First-principles data

Calculations on SiH3(NMe2) adsorbed on Ru(0001), with a quarter layer of O in hcp hollows (2×2) (coverage 0.99 per nm², reacted: split into SiC2H7N (on Ru) and 2 × H (on Ru), 2 Si-H bonds opened) with rev-vdW-DF2 (remark: not checked against measurements; other products may be lower) yield a reactive adsorption energy from the gas (negative if exothermic) of -2.84 eV.

With r²SCAN, we obtain for a vacancy of Ga next to interstitial H in wurtzite GaN (space group P63mc) (charge -2, Cs symmetry, local vibrational mode: the 3rd highest of 4, a bend or wag of H across its bond to N) a harmonic frequency of 1030 1/cm and a mode wavenumber in the harmonic approximation (one N 1.03 Å from the defect's H labelled as ¹⁵N rather than ¹⁴N) of 1027 1/cm.

With PBEsol on HSE06 geometries, we obtain for the selenium–vacancy pair (SeSi–VSi) in diamond cubic elemental silicon (space group Fd-3m) (charge 0, spin 1, about C3v symmetry, nucleus: Se with 3 Si at 2.43 Å, part of the defect, 3.71 Å from the atom with the most spin) (remark: the ground state is unsure; the isotropic part lacks core polarization; in a test radical the isotropic part was over 25% off the all-electron value) a selenium-77 isotropic hfcc of -21.8 MHz and an anisotropic ⁷⁷Se hyperfine coupling constant b (A∥ = a + 2b) of -0.20 MHz.

With HSE, we obtain for S on O's site in monoclinic HfO2 (space group P21/c) (on the O site with 3 Hf neighbours at a mean 2.08 Å, net spin 0 μB at charge +6 and 1 μB at charge +5, in a metastable form at charge +6) (remark: it has rearranged away from the named sites; the same atoms are lower as another defect; one charge is never the lowest (negative U); an unsure charge correction; such values missed their lab check) a relaxation energy in charge state +6, from the equilibrium geometry of charge state +5 of 2.18 eV and a relaxation energy in charge state +5, from the equilibrium geometry of charge state +6 of 2.69 eV.

With HSE06 ΔSCF on r2SCAN geometries, we obtain for an O atom (neighbours In at 2.08 Å (which has 4 O), In at 2.10 Å (6 O), In at 2.11 Å (5 O), In at 2.23 Å (6 O); 2.82 Å from the defect) at an O vacancy (charge +2; the missing O was bonded to 4 In; nearest metals In at 2.4 Å, In at 2.6 Å, In at 2.6 Å, In at 2.7 Å and Ga at 3.8 Å) in amorphous In-Ga-Zn oxide (In:Ga:Zn = 3:2:1) (remark: not checked against measurements; a learned potential made the glass; without the cell's charged background, about 0.2 eV higher per unit of positive charge) an O 1s BE shift vs. mean O BE of the defect-free film of 0.04 eV.

Calculations on the aqueous cleavage of the Si-O bond of Si(CH2SiH3)(OH)2-OSiH3 (a cluster model of a low-k film or a silane's monolayer) by HF (3 further explicit waters, etchant at 1 mol/L, associative path) with PBE0-D3(BJ)/SMD//B3LYP-D4 (remark: this method missed its lab check; the change with temperature is unreliable) yield a log10 of the Eyring rate constant per bond (s⁻¹) at 80 °C and 1 M etchant of 2.0.

Calculations on the reaction Si-C + H2 → Si-H + H-C of one molecule with one Si-C bond in amorphous SiOCN with 11 at.% H (Si40O40N18C10H14 model) (at one 1.98 Å bond picked for a low transition state, with the attacked Si bonded to 2 O, 1 N and 1 C, and the leaving C to 2 H and 2 Si at angles of 97°, 109° and 140° to the bond) with r2SCAN+rVV10 (remark: this method missed its lab check on reaction energies; the glass is a bond-switching model) yield a ΔG of reaction at 25 °C, 1 bar per gas of -1.46 eV, a ΔG of reaction at 400 °C, 1 bar per gas of -1.00 eV and a ΔG of reaction at 900 °C, 1 bar per gas of -0.38 eV.

With r2SCAN+rVV10, we obtain for the Se adatom defect in free-standing monolayer MoTe2 (2H phase) (remark: not checked against measurements) a binding energy of the free neutral atom to the sheet (positive if bound) of 1.77 eV.

Calculations on the gas-phase dissociative electron attachment e⁻ + Ni(C2H4)(CO)3 → Ni(CO)3⁻ + C2H4 with r2SCAN-D4//ωB97X-D3(BJ) (remark: not checked against measurements) yield a thermodynamic threshold (T = 0 K) of -0.59 eV.

With r2SCAN+rVV10, we obtain for magnesium-doped bulk ZnO in the graphite-like hexagonal phase (sheets held planar, 50% total doping on a cation basis, alternating doped and undoped sheets) (stress-free, Zn24Mg24O48 cell) an effective coordination number around Mg of 4.8, a mean Mg bond length of 2.039 Å, an effective coordination number around Zn of 4.8, a mean Zn bond length of 2.039 Å, an effective coordination number around O of 4.8 and a mean O bond length of 2.039 Å.

With HSE, we obtain for sodium in an interstitial position (Na_{i}) in zircon-type ZrSiO4 (remark: a lower state may be missing; the carriers may be the host's own; the host's gap may be too narrow; this method missed its lab check) a transition level ε(1+/0) measured from the VBM of 5.73 eV and a transition level ε(1+/0) measured down from the CBM of 0.72 eV.

With DLPNO-CCSD(T)/CBS//B3LYP-D4 plus ωB97M-V/SMD solvation, we obtain for water-induced Si–Ge bond scission in aqueous Si(GeH3)(OH)2-GeH3 (a molecular model of SiGe) (3 further explicit waters, in pure water, associative path) (remark: this method missed its lab check; in ωB97M-V/SMD it lies below a neighboring minimum, so is no barrier from that side) a Gibbs free energy of the first transition state (Si-O bond formation and H transfer) relative to the separated reactants at 25 °C of 77.1 kJ mol⁻¹ and a Gibbs free energy of TS3 (H transfer) relative to the separated reactants at 25 °C of 55.2 kJ mol⁻¹.